Simulation summary

With DFT (PBE), we obtain for Ac2O2Se (P21/m) a calculated band gap of 2.6 eV.
Calculations on cubic ZrMnF6 with DFT (PBE) yield a calculated band gap of 2.9 eV.
Calculations on Li3BS3 (R3c) with r2SCAN meta-GGA yield a calculated band gap of 2.6 eV.
With r2SCAN+rVV10, we obtain for β-CoO2H2 a calculated band gap of 1.5 eV.